DFT results

| compound | system | method | remark | result |
|---|---|---|---|---|
| Si(100)-(2×1):Cl with Cl–Si–Si–Cl dimers | I atom (in I3Ti; bonded to Ti; one of 3 alike) of reacted TiI4 (split into ClI3Ti (with Cl from the slab, with no bond to the surface) and I (on Si)), surface coverage 0.85 nm⁻² | r2SCAN ΔSCF on r2SCAN+rVV10 geometries | not checked against measurements; other products may be lower; less sure, as electrons probably drifted into a level that the hole pulls down | core-level I 3d5/2 binding-energy shift (relative to I bonded to Ti in gaseous titanium tetraiodide) -0.73 eV; final-state (screening) part of the I 3d5/2 shift (relative to I bonded to Ti in gaseous titanium tetraiodide) -0.90 eV |
| hydroxylated w-ZnO(0001) with a bridging OH coverage of 5.6 nm⁻² | I atom (bonded to Si) of intact adsorbed SiH2I2, surface coverage 0.92 nm⁻² | PBEsol ΔSCF on r2SCAN+rVV10 geometries | not checked against measurements; the slab has an unscreened polarization field; at best metastable, as a reacted form is lower; a bond of the surface opens | core-level I 3d5/2 binding-energy shift (relative to I bonded to Si in gaseous SiH2I2) -3.31 eV |
| clean TiN(100) | I atom (bonded to Ti of the surface) of reacted HI (split into I (on Ti) and H (on Ti)), surface coverage 0.86 nm⁻² | r2SCAN ΔSCF on r2SCAN+rVV10 geometries | not checked against measurements; other products may be lower | core-level I 3d5/2 binding-energy shift (relative to I bonded to H in gaseous HI, after adding the adsorbate-free surface's work function) -5.84 eV; initial-state part of the I 3d5/2 shift (relative to I bonded to H in gaseous HI, after adding the adsorbate-free surface's work function) -2.85 eV; final-state (screening) part of the I 3d5/2 shift (relative to I bonded to H in gaseous HI, after adding the adsorbate-free surface's work function) -2.99 eV |
| 0.25 ML O(fcc)/Ir(111)-(2×2) | I atom (bonded to Ti, and to 3 Ir of the surface; one of 2 alike) of intact adsorbed TiI4, surface coverage 0.98 nm⁻² | r2SCAN ΔSCF on r2SCAN+rVV10 geometries | not checked against measurements; at best metastable, as a reacted form is lower; a bond of the surface opens | core-level I 3d5/2 binding-energy shift (relative to I bonded to Ti in gaseous titanium tetraiodide, after adding the adsorbate-free surface's work function) -0.73 eV; initial-state part of the I 3d5/2 shift (relative to I bonded to Ti in gaseous titanium tetraiodide, after adding the adsorbate-free surface's work function) 1.91 eV; final-state (screening) part of the I 3d5/2 shift (relative to I bonded to Ti in gaseous titanium tetraiodide, after adding the adsorbate-free surface's work function) -2.64 eV |
| pristine tungsten (110) substrate | I atom (bonded to 3 W of the surface) of reacted TiI4 (split into I3Ti (on W) and I (on W)), surface coverage 0.88 nm⁻² | RPBE ΔSCF on r2SCAN+rVV10 geometries | not checked against measurements; other products may be lower | core-level I 3d5/2 binding-energy shift (relative to I bonded to Ti in gaseous titanium tetraiodide, after adding the adsorbate-free surface's work function) -0.93 eV |
| silanol-terminated SiO2 (α-cristobalite, (101) face) with 4.9 single ≡Si–OH sites per nm² | I atom (in I2Sb; bonded to Sb; one of 2 alike) of the adsorbed product of the step O-H* + SbI3 → O-SbI2* + HI, surface coverage 0.61 nm⁻² | PBEsol ΔSCF on r2SCAN+rVV10 geometries | not checked against measurements; the product may have lower forms; less sure, as electrons probably drifted into a level that the hole pulls down | core-level I 3d5/2 binding-energy shift (relative to I bonded to Sb in gaseous SbI3) -0.69 eV |
| amorphous HfO2 with 6.7 OH per nm² | I atom (bonded to Ti, and to Hf of the surface) of intact adsorbed TiI4, coverage 0.84 per nm² | PBEsol ΔSCF on r2SCAN+rVV10 geometries | not checked against measurements; one small patch, and a learned potential made the glass | core-level I 3d5/2 binding-energy shift (relative to I bonded to Ti in gaseous titanium tetraiodide) -2.69 eV |